formula & symmetry & theory & computed band gap [eV] \\
\hline
tetragonal ordered Ge$_{0.125}$Si$_{0.875}$ & P$\bar{4}$m2 & r²SCAN & 0.7 \\